At the HSE06 level, Zr on Hf's site next to interstitial N in monoclinic HfO2 (P21/c) (charge 0, spin 1/2, about C1 symmetry, nucleus: O with 1 Zr at 2.05 Å and 2 Hf at 2.06 to 2.10 Å, 3.67 Å from the atom with the most spin) (remark: this charge is never the stable one) shows a principal ¹⁷O hyperfine value (smallest in size) of -0.81 MHz, a principal ¹⁷O hyperfine value (middle in size) of -0.92 MHz, a principal ¹⁷O hyperfine value (largest in size) of -5.63 MHz and a core-polarization part of the isotropic ¹⁷O hyperfine coupling of 1.11 MHz.
According to HSE06, Mg replacing In complexed with N replacing O (MgIn–NO) in c-In$_{2}$O$_{3}$ (charge +1, spin 1/2, on the In site with 6 O at a mean 2.19 Å, about C1 symmetry, nucleus: O with 1 Mg at 2.03 Å and 3 In at 2.13 to 2.23 Å, 3.16 Å from the atom with the most spin) has a principal ¹⁷O hyperfine value (smallest in size) of -2.92 MHz, a principal ¹⁷O hyperfine value (middle in size) of -2.98 MHz, a principal ¹⁷O hyperfine value (largest in size) of -13.1 MHz and a core-polarization part of the isotropic ¹⁷O hyperfine coupling of 2.64 MHz.
According to HSE06, Co on Al's site in α-Al2O3 (R-3c) (charge -2, spin 1, about C3 symmetry, nucleus: O with 4 Al at 1.81 to 2.08 Å, 4.23 Å from the atom with the most spin, mean of 3 alike) has a principal ¹⁷O hyperfine value (smallest in size) of -0.69 MHz, a principal ¹⁷O hyperfine value (middle in size) of -0.74 MHz, a principal ¹⁷O hyperfine value (largest in size) of -1.25 MHz and a core-polarization part of the isotropic ¹⁷O hyperfine coupling of 0.03 MHz.
According to HSE06, Li replacing Zn complexed with a missing O atom (LiZn–VO) in wurtzite ZnO (charge 0, spin 1/2, about Cs symmetry, nucleus: O with 4 Zn at 1.94 to 2.00 Å, 3.22 Å from the atom with the most spin, mean of 2 alike) (remark: this charge is never the stable one) has a principal ¹⁷O hyperfine value (smallest in size) of -19.8 MHz, a principal ¹⁷O hyperfine value (middle in size) of -19.9 MHz, a principal ¹⁷O hyperfine value (largest in size) of -34.9 MHz and a core-polarization part of the isotropic ¹⁷O hyperfine coupling of 3.76 MHz.
According to HSE06, Al replacing Zr complexed with N replacing O (AlZr–NO) in HfZrO$_{4}$ (Pc) (polar orthorhombic phase, Hf and Zr in alternate (001) planes, charge +3, spin 1/2, on the O site with 1 Hf and 2 Zr at a mean 2.11 Å, about C1 symmetry, nucleus: O with 1 N at 1.32 Å, 1 Zr at 2.17 Å and 1 Hf at 2.51 Å, 1.32 Å from the atom with the most spin) has a principal ¹⁷O hyperfine value (smallest in size) of 16.3 MHz, a principal ¹⁷O hyperfine value (middle in size) of 18.5 MHz, a principal ¹⁷O hyperfine value (largest in size) of -105 MHz and a core-polarization part of the isotropic ¹⁷O hyperfine coupling of 32.4 MHz.
At the HSE06 level, Cd replacing Ga (CdGa) in monoclinic Ga$_{2}$O$_{3}$ (charge 0, spin 1/2, on the Ga site with 6 O at a mean 2.00 Å, about C1 symmetry, nucleus: O with 3 Ga at 1.86 to 2.07 Å and 1 Cd at 2.21 Å, 4.35 Å from the atom with the most spin) shows a principal ¹⁷O hyperfine value (smallest in size) of -5.36 MHz, a principal ¹⁷O hyperfine value (middle in size) of -5.42 MHz, a principal ¹⁷O hyperfine value (largest in size) of -62.0 MHz and a core-polarization part of the isotropic ¹⁷O hyperfine coupling of 16.2 MHz.
According to HSE06, La replacing Zr (LaZr) in zircon (ZrSiO$_{4}$) (charge +1, spin 1, about C1 symmetry, nucleus: O with 1 Si at 1.66 Å and 2 Zr at 2.23 to 2.29 Å, 5.67 Å from the atom with the most spin) (remark: the defect's images may have set the spin's place) has a principal ¹⁷O hyperfine value (smallest in size) of 5.77 MHz, a principal ¹⁷O hyperfine value (middle in size) of 6.42 MHz, a principal ¹⁷O hyperfine value (largest in size) of -80.0 MHz and a core-polarization part of the isotropic ¹⁷O hyperfine coupling of 24.3 MHz.
At the HSE06 level, Hf replacing Zr complexed with Ti replacing Zr (HfZr–TiZr) in m-ZrO$_{2}$ (charge -1, spin 1/2, about C1 symmetry, nucleus: O with 1 Hf at 2.12 Å, 1 Ti at 2.18 Å and 2 Zr at 2.23 Å, 2.18 Å from the atom with the most spin) shows a principal ¹⁷O hyperfine value (smallest in size) of -2.60 MHz, a principal ¹⁷O hyperfine value (middle in size) of 3.19 MHz, a principal ¹⁷O hyperfine value (largest in size) of 4.13 MHz and a core-polarization part of the isotropic ¹⁷O hyperfine coupling of 0.39 MHz.
At the HSE06 level, S on O's site next to a vacancy of Si in α-quartz SiO2 (P3221) (charge -1, spin 1/2, about C1 symmetry, nucleus: O with 2 Si at 1.61 to 1.65 Å, 4.6 Å from the atom with the most spin) (remark: this charge is never the stable one) shows a principal ¹⁷O hyperfine value (smallest in size) of -1.50 MHz, a principal ¹⁷O hyperfine value (middle in size) of -1.61 MHz, a principal ¹⁷O hyperfine value (largest in size) of -7.92 MHz and a core-polarization part of the isotropic ¹⁷O hyperfine coupling of 1.58 MHz.
According to HSE06, Ga on Mg's site next to a vacancy of Mg in MgO (Fm-3m) (charge 0, spin 1/2, about Cs symmetry, nucleus: O with 5 Mg at 2.00 to 2.05 Å, 3.05 Å from the atom with the most spin) (remark: HSE06, which gave the structure, may spread the hole too far) has a principal ¹⁷O hyperfine value (smallest in size) of 2.53 MHz, a principal ¹⁷O hyperfine value (middle in size) of 2.54 MHz, a principal ¹⁷O hyperfine value (largest in size) of -15.5 MHz and a core-polarization part of the isotropic ¹⁷O hyperfine coupling of 4.90 MHz.
According to HSE06, a vacancy of Y next to interstitial H in cubic Y2O3 (Ia-3) (charge -1, spin 1/2, on the Y site with 6 O at a mean 2.28 Å, about C1 symmetry, nucleus: O with 4 Y at 2.28 to 2.35 Å, 2.81 Å from the atom with the most spin) (remark: this charge is never the stable one) has a principal ¹⁷O hyperfine value (smallest in size) of -2.37 MHz, a principal ¹⁷O hyperfine value (middle in size) of -2.49 MHz, a principal ¹⁷O hyperfine value (largest in size) of -35.9 MHz and a core-polarization part of the isotropic ¹⁷O hyperfine coupling of 9.43 MHz.
At the HSE06 level, Au on Ge's site in rutile GeO2 (P42/mnm) (charge 0, spin 1/2, about C2h symmetry, nucleus: O with 3 Ge at 1.87 to 1.90 Å, 4.47 Å from the atom with the most spin, mean of 4 alike) shows a principal ¹⁷O hyperfine value (smallest in size) of -1.09 MHz, a principal ¹⁷O hyperfine value (middle in size) of -1.22 MHz, a principal ¹⁷O hyperfine value (largest in size) of -5.92 MHz and a core-polarization part of the isotropic ¹⁷O hyperfine coupling of 1.13 MHz.
At the HSE06 level, Ca replacing Sn (CaSn) in cassiterite (SnO$_{2}$) (charge 0, spin 1, about C2v symmetry, nucleus: O with 2 Sn at 2.13 to 2.14 Å and 1 Ca at 2.38 Å, with the most spin, mean of 2 alike) shows a principal ¹⁷O hyperfine value (smallest in size) of 40.2 MHz, a principal ¹⁷O hyperfine value (middle in size) of 42.0 MHz, a principal ¹⁷O hyperfine value (largest in size) of -157 MHz and a core-polarization part of the isotropic ¹⁷O hyperfine coupling of 56.3 MHz.